compound	symmetry	case	method	remark	result
ordered SnS0.2Se0.4Te0.4	R3m	-	r²SCAN	-	volume 29.2 Å³ per atom
Ti2NiAu	P4mm	-1.2% biaxial strain in the (100) plane	GGA-PBEsol	without LO-TO splitting	highest optical phonon frequency at Γ 306 cm⁻¹
Co3Pt6CuNi2	C2/m	-	PBEsol+DMFT	-	largest local d moment surviving at long times in the paramagnet 1.648 μ_B; largest instantaneous d-shell magnetic moment 1.909 μ_B; quasi-particle mass in units of the bare band mass 3.901
BaSrMgB2O6	Cm	-	MACE-MPA-0 (machine-learned potential)	without LO-TO splitting	highest optical phonon frequency at Γ 1180 cm⁻¹